Computed values

an extra Ru atom in porous organosilicate glass (SiCOH) with two methyl groups to three Si, charge +1, mean over cells | DD-PBE0 on r2SCAN geometries (remark: not checked against measurements; the glass is a bond-switching model; a saddle is unconfirmed) | E_m (10 Å, from lowest-energy site): 0.83 eV
Ni interstitial in hydrogenated amorphous silicon nitride (a-SiN:H, 20 at.% H), q = +1 e, averaged over the simulation cells | DD-PBE0 on r2SCAN geometries (remark: not checked against measurements; the glass is a bond-switching model) | E_m (10 Å, from lowest-energy site): 1.50 eV
an extra Ge atom in amorphous Al2O3, charge +2, mean over cells | r2SCAN+rVV10 on r2SCAN geometries (remark: not checked against measurements; a learned potential made the glass; a lower path may be missing; a saddle is unconfirmed) | E_m (10 Å, from lowest-energy site): 3.74 eV
an extra Li atom in hydrogenated amorphous silicon, with 10% H, charge +1, mean over cells | DD-PBE0 on r2SCAN geometries (remark: not checked against measurements; a learned potential made the glass; a saddle is unconfirmed) | E_m (10 Å, from lowest-energy site): 0.73 eV
Co_i in amorphous GeSe₂, q = +1 e, averaged over the simulation cells | DD-PBE0 on r2SCAN geometries (remark: not checked against measurements; a learned potential made the glass; the guest binds to a flaw of the glass in some cells) | E_m (10 Å, from lowest-energy site): 0.99 eV
excess Ga atom dissolved in porous OSG (SiCOH) at two methyl groups per three Si, q = +1 e, averaged over the simulation cells | DD-PBE0 on r2SCAN geometries (remark: not checked against measurements; the glass is a bond-switching model) | E_m (10 Å, from lowest-energy site): 0.45 eV
interstitial Co in a-SiCN:H with 39 at.% H, q = +1 e, averaged over the simulation cells | HSE06 on r2SCAN geometries (remark: not checked against measurements; the glass is a bond-switching model) | E_m (10 Å, from lowest-energy site): 1.58 eV
an extra Al atom in amorphous SiO2 of low density, charge +1, mean over cells | r2SCAN+rVV10 on r2SCAN geometries (remark: not checked against measurements; the glass is a bond-switching model; an electronic state is unsure) | E_m (10 Å, from lowest-energy site): 2.44 eV
an extra Zn atom in hydrogenated amorphous carbon (a-C:H) with 36% H, charge 0, mean over cells | PBEsol on r2SCAN geometries (remark: not checked against measurements; the glass is a bond-switching model; a lower path may be missing) | E_m (10 Å, from lowest-energy site): 1.72 eV
Au_i in amorphous As₂Se₃, q = +1 e, averaged over the simulation cells | r2SCAN+rVV10 on r2SCAN geometries (remark: the same calculation in r2SCAN missed its lab check; a learned potential made the glass; the guest binds to a flaw of the glass in some cells) | E_m (10 Å, from lowest-energy site): 0.87 eV
interstitial K in amorphous BN with sp²-hybridized bonding, q = +1 e, averaged over the simulation cells | DD-PBE0 on r2SCAN geometries (remark: not checked against measurements; the glass is a bond-switching model; the guest binds to a flaw of the glass in some cells; may be too low, as a lower state was found; a saddle is unconfirmed; a lower path may be missing) | E_m (10 Å, from lowest-energy site): 3.39 eV
single added Cu atom in borophosphosilicate glass of composition B:P:Si = 3:2:14, q = 0 e, averaged over the simulation cells | HSE06 on r2SCAN geometries (remark: not checked against measurements; the glass is a bond-switching model) | E_m (10 Å, from lowest-energy site): 1.10 eV
Al_i in amorphous Al₃O₃N, q = +3 e, averaged over the simulation cells | DFT (r2SCAN) (remark: not checked against measurements; a learned potential made the glass; a lower path may be missing) | E_m (10 Å, from lowest-energy site): 3.02 eV
Na_i in amorphous ZrSiO₄, q = +1 e, averaged over the simulation cells | r2SCAN+rVV10 on r2SCAN geometries (remark: not checked against measurements; a learned potential made the glass) | E_m (10 Å, from lowest-energy site): 1.65 eV
one extra Li atom in amorphous SiC:H containing 42% H, q = +1 e, averaged over the simulation cells | DD-PBE0 on r2SCAN geometries (remark: not checked against measurements; the glass is a bond-switching model) | E_m (10 Å, from lowest-energy site): 0.57 eV
Ge_i in amorphous InGaZnO₄, q = +4 e, averaged over the simulation cells | HSE06 on r2SCAN geometries (remark: not checked against measurements; a learned potential made the glass; a saddle is unconfirmed; a lower path may be missing) | E_m (10 Å, from lowest-energy site): 5.35 eV